ordered In0.25Ga0.75Se0.5S0.5 [P3m1], aluminum-for-indium substitution, 1-in-4 replacement
functional: PET-OMat-S+D3(BJ) (machine-learned potential)
substitution energy E_sub: -0.9 eV

intermetallic InSn [Pm-3m], zinc-for-indium substitution, 1-in-16 replacement
functional: PET-OMat-S (machine-learned potential)
substitution energy E_sub: 0.3 eV

ZrWCO [R3m], hafnium-for-zirconium substitution, 1-in-7 replacement
functional: PET-MAD-S 1.6 (machine-learned potential)
substitution energy E_sub: -0.2 eV

ordered SnS1.5Se0.5 [P3m1], antimony-for-selenium substitution, 1-in-4 replacement
functional: PBEsol+D3(BJ)
remark: doubtful: it includes the strain energy of another functional's geometry
substitution energy E_sub: 1.5 eV

cubic antiperovskite Na3OCl, bromine-for-chlorine substitution, 1-in-8 replacement
functional: PET-OMat-S (machine-learned potential)
substitution energy E_sub: 0.4 eV

hcp gold [P6_3/mmc], substitutional indium, 1-in-36 replacement
functional: PBEsol
substitution energy E_sub: -1.0 eV

ordered W0.5Mo0.5STe [P-6m2], selenium-for-sulfur substitution, 1-in-8 replacement
functional: rev-vdW-DF2
substitution energy E_sub: 0.4 eV

Si3C [P-4m2], phosphorus-for-carbon substitution, 1-in-8 replacement
functional: WC
remark: doubtful: it includes the strain energy of another functional's geometry
substitution energy E_sub: -1.2 eV

In2GeSiO7 [Cm], hydrogen-for-oxygen substitution (site 3 of 5), 1-in-21 replacement
functional: SevenNet-0 (machine-learned potential)
substitution energy E_sub: 3.6 eV

magnesium copper arsenide (MgCuAs) [P4/nmm], platinum-for-copper substitution, 1-in-8 replacement
functional: PBE
substitution energy E_sub: -0.5 eV

Cu2ZnSnS4 [I-4], In substituting for Zn, 1 in 4
functional: vdW-DF2
remark: doubtful: it includes the strain energy of another functional's geometry
substitution energy E_sub: 1.1 eV

Mg3SbBi [P3m1], lithium-for-magnesium substitution (next to 3 Bi and 3 Sb), -0.8% biaxial strain in the (0001) plane, 1/18 doping
functional: PET-MAD-S 1.6 (machine-learned potential)
substitution energy E_sub: -0.4 eV

platinum monoxide [P4_2/mmc], copper-for-platinum substitution, 1-in-16 replacement
functional: r2SCAN
substitution energy E_sub: -1.3 eV

cubic K2Sn2O3, bismuth-for-tin substitution, 1-in-8 replacement
functional: LDA
remark: doubtful: it includes the strain energy of another functional's geometry
substitution energy E_sub: 1.9 eV

cubic STO, silver-for-strontium substitution, 1-in-8 replacement
functional: PBEsol
remark: doubtful
substitution energy E_sub: 7.9 eV

rock-salt lanthanum arsenide [Fm-3m], strontium-for-lanthanum substitution, 1-in-27 replacement
functional: PET-MAD-S 1.6 (machine-learned potential)
substitution energy E_sub: 1.0 eV